Calculated properties

Q: What does r2SCAN give for Rb2AlGaSiGe [Cm]?
A: The mean nearest-neighbour (NN) distance of gallium for a coordination number of 3 is 2.441 Å and the mean nearest-neighbour (NN) distance of aluminum for a coordination number of 3 is 2.455 Å.